Formula  Symmetry  Method  Volume [Å³ per atom]
GeC$_3$  P$\bar{4}$m2  GFN1-xTB (tight binding)  8.6